Calculated properties

Formula, Space group, System, Method, Relative volume change [%]
Cd₂HgBr₃I₃, "I4̄m2, #119", 2 GPa, PBE+D3(BJ), -7.745